DFT results

compound; system; functional; remark; result
amorphous SiO2 with 4.1 OH per nm²; band of the wag of CH2 bonded to C and Si (one mode per cell) at the reacting site after the step O-H* + O-Si(nPr)Cl2* → (O)2Si(nPr)Cl* + HCl (earlier: Si(nPr)Cl3 binds at O-H and loses Cl as HCl), 1.5 nm² cell; PBEsol; "not checked against measurements; one small patch, and a learned potential made the glass; the product may have lower forms; rough, from few k-points"; infrared intensity (per cell, summed over both in-plane directions) 4.8 km/mol
H–Si(100)(2×1) with one Si–H bond per dimer atom; band of the Hf-O stretch of O bonded to C and Hf (one mode per cell) at the reacting site after the step Si-H* + Hf(MeCp)2Me(OMe) → Si-Hf(MeCp)2(OMe)* + CH4, 1.2 nm² cell; rev-vdW-DF2; "not checked against measurements; the product may have lower forms"; infrared intensity (per cell, field normal to the surface) 0.0 km/mol
β-Si3N4(0001) with 6.0 NH2 and 6.0 NH per nm²; band of the rock of NH2 bonded to Si (2 modes per cell) at the reacting site after the step N-H* + Si(nPr)Cl3 → N-Si(nPr)Cl2* + HCl, 1.5 nm² cell; PBEsol; "not checked against measurements; the product may have lower forms"; infrared intensity (per cell, field normal to the surface) 7.5 km/mol